Calculated properties

crystal, space group, system, theory, remark, result
zinc-blende SiGe, F-43m, "Mn on Si's site, an ordered alloy, charge -1, spin 2, about Cs symmetry, nucleus: Ge with 3 Si at 2.37 to 2.38 Å and 1 Mn at 2.46 Å, 2.46 Å from the atom with the most spin", r²SCAN on HSE06 geometries, may be spin-contaminated, net spin on the atom (in its Voronoi cell) 0.018 electrons
indium interstitial in amorphous Ru80P20, -, "initially placed in the largest voids and relaxed, averaged over sites", r2SCAN, a learned potential made the glass, Bader charge of In (at the easiest hop's saddle) 0.68 e; Bader volume of In (at the easiest hop's saddle) 15.0 Å³; magnetic moment of In (at the easiest hop's saddle) 0 μB; distance from In to its nearest atom (at the easiest hop's saddle) 2.57 Å
thermal MoSi2 ALD on Si-terminated hexagonal MoSi2(10-11) using a MoF6/SiH3N(CH3)2 pulse sequence, -, "doses: 10 Pa for 2 s then 100 Pa for 10 s, with 5 s purges", a mean-field microkinetic model on RPBE//rev-vdW-DF2 (worse than guessing on published processes), "this model missed its lab check; saturation is unsure, as dense layers rebuild the surface; no growth of MoSi2; that may be false, as this functional puts deposition too far uphill", net Mo growth per cycle (400 °C) 0.00 atoms/nm²; net Si growth per cycle (400 °C) 0.00 atoms/nm²
hydroxylated rutile SnO2(110) with 4.7 on-top OH and 4.7 bridging OH per square nanometre, -, "reaction O-H* + O-Sn(iPr)(NMe2)2* → (O)2Sn(iPr)(NMe2)* + HNMe2 (later ligand exchange; following O-H* + Sn(iPr)(NMe2)3 → O-Sn(iPr)(NMe2)2* + HNMe2; the grafted Sn is bonded to one O of the surface), in-plane supercell area 1.29 nm²", r²SCAN+rVV10, not checked against measurements; sensitive to the slab's thickness, "reaction energy (to the separated products) 0.25 eV; reaction energy (to the adsorbed products, before desorption) -0.71 eV; desorption energy of the gaseous product 0.96 eV"
interstitial Si near the interface of SiO2 on Si(001) (model 3), -, "5.4 Å into the Si from interface 1, bonded to 4 Si at charge +2, bonded to 4 Si at charge -1", TASK, one site in one model; the defect moves or rebonds away from this site; its depth differs with its charge; the same calculation in HSE06 missed its lab check, effective correlation energy U (charge +1) -0.11 eV; effective correlation energy U (charge 0) 0.82 eV
self-trapped holes (a peroxide at charge +2) in amorphous In-Ga oxide (In:Ga = 1:5), -, "on atoms within a few Å of an O site at the top of the valence band, originally bonded to Ga at 1.77 Å, Ga at 1.78 Å, Fermi level at the conduction band minimum, against the perfect film", DD-PBE0, "a learned potential made the glass; not checked against measurements, and a related check on crystals missed; one site in one model", formation energy (charge +2) 5.07 eV
ZnTe, -, "tin on the zinc site, spin state with total moment 0 μB for defect charge +2 and 1 μB for defect charge +1", DD-r²SCAN, "from an extrapolated curve; such barriers missed their lab check, and real ones can be far lower", classical capture barrier from the configuration-coordinate curves (electron capture at charge +2) 1.41 eV
reaction SiH* → H* + Si* on Si/Ti-terminated Ti5Si3(0001), -, -, harmonic transition-state theory on RPBE//rev-vdW-DF2, "the program warned about an electronic state; the barrier may be too low, as DFT didn't follow the whole path", "log10 of the forward rate constant in s⁻¹ (200 °C) 10.5; log10 of the forward rate constant in s⁻¹ (300 °C) 10.9; log10 of the forward rate constant in s⁻¹ (400 °C) 11.2; log10 of the backward rate constant in s⁻¹ (300 °C, per site at unit coverages) 3.9"
HCOOH* → COOH* + H* on EtCp-precovered Mo(110) (2.3 EtCp/nm²), -, slab cell with a surface area of 1.75 nm², harmonic transition-state theory on r²SCAN+rVV10//rev-vdW-DF2, "the same calculation in rev-vdW-DF2 missed its lab check on clean surfaces' barriers; the barrier may be far too high, as the path may not begin at the reactant's lowest pose; any barrier to entering the layer is left out", "log10 of the reaction probability per collision from the gas (300 °C, if the layer doesn't block it) 0.0"
OH-terminated m-ZrO2(-111) (4.5 bridging OH nm⁻²), -, "C atom (in C6H17HfN2O; bonded to 3 H and C; one of 2 alike) of the adsorbed product of the step O-Hf(NEtMe)3* + H2O → O-Hf(NEtMe)2(OH)* + HNEtMe (earlier: Hf(NEtMe)4 binds at O-H and loses NEtMe as HNEtMe), θ = 0.75 nm⁻²", r²SCAN ΔSCF on r²SCAN+rVV10 geometries, not checked against measurements; the product may have lower forms, core-level C 1s binding-energy shift (relative to C bonded to 3 H and C in gaseous Hf(NEtMe)4) -0.82 eV; initial-state part of the C 1s shift (relative to C bonded to 3 H and C in gaseous Hf(NEtMe)4) 0.22 eV; final-state (screening) part of the C 1s shift (relative to C bonded to 3 H and C in gaseous Hf(NEtMe)4) -1.04 eV
Hf, P63/mmc, "cadmium diffusing by the vacancy mechanism, occupying the Hf lattice site, associated with a missing Hf atom", RPBE on r²SCAN geometries, not checked against measurements, migration barrier (within the (001) plane) 0.88 eV; upper bound on the migration barrier (in all three dimensions) 1.04 eV; top of the highest hop in which the guest moves (above the lowest guest-vacancy pair) 0.88 eV; solute-vacancy binding energy (positive if they attract) 0.10 eV
amorphous InGaZnO4, -, "O atom (neighbours Ga at 1.86 Å (which has 3 O), Zn at 1.93 Å (4 O), In at 2.07 Å (6 O); 3.41 Å from the defect) at an O vacancy holding one H (charge 0; as H on metal; the missing O was bonded to 1 In, 1 Ga and 1 Zn; nearest metals Ga at 1.9 Å, Zn at 1.9 Å, In at 2.5 Å, Ga at 2.6 Å and In at 2.9 Å)", LAK on r²SCAN geometries, a learned potential made the glass; it may ionize in a larger cell; this form is never the stable one in HSE06, net s spin on the atom (in its PAW sphere) 0.004 electrons; net p spin on the atom (in its PAW sphere) 0.064 electrons
gas-phase reaction [Ba(OMe)2]2 → 2 Ba(OMe)2, -, -, a collision-limit estimate on r²SCAN-D4//PBE0-D3(BJ), not checked against measurements, log10 of an upper bound on the high-pressure rate constant in s⁻¹ (200 °C) -2.4; log10 of an upper bound on the high-pressure rate constant in s⁻¹ (300 °C) 1.4; log10 of an upper bound on the high-pressure rate constant in s⁻¹ (400 °C) 4.0
aminated m-HfO2(001) carrying 3.8 μ2-NH2 and 3.8 μ2-OH per nm², -, "band of the Mo-N stretch of NH bonded to two Hf and Mo (mixed with the skeletal bend at Hf bonded to N and five O; one mode per cell) at the reacting site after the step N-H* + MoO2Cl2 → N-MoO2Cl* + HCl, 1.1 nm² per periodic cell", rev-vdW-DF2, the product may have lower forms, mean length of the stretching bonds 2.069 Å
"gallium zinc oxide (amorphous, 1 Ga per 2 Zn)", -, "Ga atom (bonded to 4 O; 3.03 Å from the defect) at an O vacancy holding one H (charge -1; as H on metal; the missing O was bonded to 1 Ga and 3 Zn; nearest metals Ga at 1.7 Å, Zn at 1.9 Å, Zn at 2.1 Å, Zn at 2.3 Å and Ga at 3.5 Å)", HSE06 on r²SCAN geometries, "such values missed their lab check; a learned potential made the glass; metals trap two of the electrons, and in HSE06 such forms are almost never as stable as charge +1", quadrupole coupling C_Q of ⁷¹Ga -18.3 MHz
Ni2Al3, P-3m1, "free-standing 0.46 nm diameter [2-1-10] nanowire, 5 atoms per repeat, as Al3Ni2", PBEsol on rescaled r²SCAN geometries, -, density of states at the Fermi level 0.397 states/(eV atom)
bare TiN(100), -, "surface Ti atom (bonded to 5 N and H; 0.1 Å below the adsorbate-free surface's top heavy atom; one of 2 alike) beside intact adsorbed SiH2, coverage 0.86 per nm²", r²SCAN ΔSCF on r²SCAN+rVV10 geometries, "its lab check passed, but had no case like this; its calibration, in a metal, may not carry over", "core-level Ti 2p3/2 binding energy (from the Fermi level, calibrated to one measured line) 454.79 eV"
pseudomorphic Si0.75Ge0.25 on Si(001), -, "Si atom (bonded to 1 H at 1.68 Å, 3 Si at 2.33 to 2.34 Å and 1 Ge at 2.57 Å; bonded to the added H; 7.8 Å into the Si0.75Ge0.25 from the other interface) at interstitial H (charge -1; 7.8 Å into the Si0.75Ge0.25 from the interface) in a stack", PBEsol ΔSCF on HSE06 geometries, atoms' shifts narrowly missed their lab check; one small model of the interface; the frozen core made Si's shifts 12% too large in test molecules, core-level Si 2p binding-energy shift (relative to the mean line inside the Si0.75Ge0.25 without the defect) -0.37 eV; initial-state part of the Si 2p shift (relative to the mean line inside the Si0.75Ge0.25 without the defect) -0.40 eV; final-state (screening) part of the Si 2p shift (relative to the mean line inside the Si0.75Ge0.25 without the defect) 0.03 eV
Ru(tmm)(CO)3* → Ru(CO)3* + tmm* on Ru(10-15) with 8.9 O per nm² preadsorbed, -, "1.69 nm² cell, tmm: trimethylenemethane", optB88-vdW//rev-vdW-DF2, "the same calculation in rev-vdW-DF2 missed its lab check on clean surfaces' barriers; the layer has a lower arrangement that the search missed; the layer rearranges into a higher form than its reference, and a lower one may exist; the search may have missed a lower arrangement of the layer", energy of the transition state relative to the gas-phase reactant -1.67 eV
the gas-phase dissociative electron attachment e⁻ + Mn(CF3)(CO)4 → Mn(CO)4⁻ + CF3, -, -, B2GP-PLYP-D3(BJ)//ωB97X-D3(BJ), not checked against measurements; the double hybrid and the other functionals disagree, thermochemical threshold energy at 0 K -0.63 eV
(001)-oriented polar orthorhombic HfO2 (space group Pca2_1) between short-circuited titanium-terminated TiN(111) electrodes, -, "8 cation planes thick, rock-salt TiN strained to fit the film, abrupt single-domain model, polarization counted from cubic fluorite, with 1/2 O added for each outermost cation at its top interface, polarized away from the top interface", PBEsol on r²SCAN+rVV10 geometries, the same calculation in HSE06 missed its lab check, electron barrier (interface that the polarization points away from) 0.83 eV; electron barrier (interface that the polarization points toward) 1.15 eV; hole barrier (interface that the polarization points away from) 3.58 eV; hole barrier (interface that the polarization points toward) 3.25 eV
amorphous In-Ga-Zn-O (In:Ga:Zn = 3:1:2), -, "Ga atom (with a share of the trapped electrons; neighbours O at 1.87, 1.88 and 1.91 Å; nearest metal In at 2.73 Å; 2.6 Å from the defect) at interstitial H (charge -1; as a hydroxyl; nearest metals Ga at 2.6 Å, In at 2.7 Å, In at 2.7 Å, Zn at 2.8 Å and Zn at 2.8 Å)", r²SCAN ΔSCF, "not checked against measurements; a learned potential made the glass; metals trap two of the electrons, and in HSE06 such forms are almost never as stable as charge +1; includes a lasting rearrangement of the glass; without the cell's charged background, about 0.2 eV higher per unit of positive charge", core-level Ga 2p binding-energy shift (relative to its element's mean in the defect-free film) -0.22 eV
single H atom adsorbed on Re(0001), -, -, PBEsol, the same calculation in r2SCAN+rVV10 missed its lab check on barriers, hopping diffusion barrier in the easiest direction 0.209 eV
amorphous In-Zn oxide (In:Zn = 5:1), -, "O atom (bonded to 3 In and 1 Zn; 3.42 Å from the defect) at an O vacancy (charge +2; the missing O was bonded to 1 In and 2 Zn; nearest metals Zn at 2.0 Å, Zn at 2.1 Å, In at 2.3 Å, Zn at 3.2 Å and In at 3.6 Å)", r2SCAN, "not checked against measurements; a learned potential made the glass; without the cell's charged background, about 0.2 eV higher per unit of positive charge; with the core hole its sign may differ", initial-state O 1s binding-energy shift (relative to its element's mean in the defect-free film) 0.17 eV; initial-state O 1s binding-energy shift (relative to the same atom without the defect) 0.15 eV
pair of substitutional C atoms on adjacent top and bottom S sites in freestanding monolayer 2H-MoS2, -, -, r²SCAN+rVV10 with spin–orbit coupling, such values missed their lab check, transition level above valence band (-1/-2) 1.93 eV; transition level below conduction band (-1/-2) -0.20 eV; transition level relative to the vacuum level (-1/-2) -4.19 eV
In–O bond cleavage in InF2(H2O)-OIn(OH)2(H2O) (a cluster model of In2O3) by HF together with H3O⁺ in aqueous solution, -, "explicit solvation by 3 extra waters, 1 molar etchant in preassociated form, bond from metal to entering group formed first", ωB97M-V/C-PCM//B3LYP-D4, "this method missed its lab check; the change with temperature is unreliable; the metal has fewer neighbors than in many solids, so may react far more easily than its film; the metal may hold too few waters; ωB97M-V's barriers on metals are below measured ones; forms with a further bridge, which can be much lower, were left out", "log10 of the Eyring rate per bond in s⁻¹ (80 °C, 1 mol/L of preassociated etchant) 6.9"
MgO, -, "nitrogen on the oxygen site complexed with nitrogen on the oxygen site, charge +2, spin 1, about D2h symmetry, nucleus: Mg with 5 O at 2.03 to 2.11 Å and 1 N at 2.34 Å, 2.34 Å from the atom with the most spin, mean of 4 alike", r²SCAN on HSE06 geometries, -, quadrupole coupling eQVzz/h of ²⁵Mg 4.25 MHz; net spin on the atom (in its Voronoi cell) 0.025 electrons
diamond (C), -, "substitutional manganese atom, spin state with total moment 1 μB for defect charge 0 and 0 μB for defect charge -1", DD-r²SCAN, -, mass-weighted displacement ΔQ between the charge states (0/-1) 0.17 amu^½ Å; largest displacement of an atom between the charge states (0/-1) 0.01 Å
outward C diffusion at the Si/Ti-terminated (131) facet of C54-TiSi2, -, "lattice constants a < b < c, 1.4 C per nm², outward diffusion, most stable site up to 2.15 Å deep to most stable site on the surface", BEEF-vdW on rescaled rev-vdW-DF2 geometries, not checked against measurements; a host atom moved far off its site; a lower minimum on the inner side makes the barrier from there higher; the highest saddle may be that of a move along the surface; the saddle leads to a state with a displaced host atom, overall barrier (without zero-point energy) 0.31 eV
gas-phase reaction In(CH3)3 + PH3 → In(CH3)2(PH2) + CH4, -, -, ωB97M-V//ωB97X-D3(BJ), -, Eckart tunneling factor at the highest transition state (100 °C) 5.8; Eckart tunneling factor at the highest transition state (200 °C) 2.6; Eckart tunneling factor at the highest transition state (300 °C) 1.9; Eckart tunneling factor at the highest transition state (400 °C) 1.5
"N-doped HfS2 (P3̅m1), 2.08% N_S, 6.2×10²⁰ cm⁻³", -, "ordered uncharged dopants in a bulk layered crystal, r2SCAN+rVV10-optimized lattice of the undoped material, spin-orbit effects ignored", r²SCAN on r²SCAN+rVV10 geometries, the same calculation in HSE06 missed its lab check, optical effective mass of the holes 0.900 m_e; unscreened plasma energy 0.975 eV
transition state of the gas-phase protolysis MoH2Cp2 + HN(CH3)2 → MoH(N(CH3)2)Cp2 + H2, -, reaction path with 2S+1 = 1, ωB97X-D3(BJ), -, magnitude of the imaginary frequency 533 cm-1; Mo-H distance (additional bond between the two reactants) 2.44 Å; Mo-H Mayer bond order (additional bond between the two reactants) 0.12; total Hirshfeld charge on the first reactant's atoms -0.07 e